Simulation summary

MEAM (force field) predicts that wurtzite silicon carbide (wurtzite-type initial configuration) has a ΔE relative to R3m of 4.74 meV atom⁻¹.